Computed values

PET-OMAD-S (machine-learned potential) gives CdMgO₁₀Zn₈ (space group No. 65) an alloy formation enthalpy from the I4/mmm parent compounds MgZn₄O₅ and CdZn₄O₅ of 8.926 meV/atom.